* a-In-Ga-O (cation ratio In:Ga = 2:1), In atom (bonded to 6 O; 3.32 Å from the defect) at interstitial H (charge -1; as H on metal; nearest metals Ga at 1.8 Å, In at 1.9 Å, Ga at 2.5 Å, Ga at 2.9 Å and Ga at 3.1 Å): HSE06 on r²SCAN geometries (remark: such values missed their lab check, which had only other elements; a learned potential made the glass; usually not the lowest form at this charge) ¹¹⁵In quadrupolar coupling constant C_Q -291 MHz
* surface reaction Al(CH3)F_ads → AlF_ads + CH3_ads over Pt(111): harmonic transition-state theory on optB88-vdW//rev-vdW-DF2 (remark: the same calculation in rev-vdW-DF2 missed its lab check on barriers) log₁₀(k_−1/s⁻¹), reverse step, per site with θ = 1 for each reacting adsorbate, T = 300 °C 8.7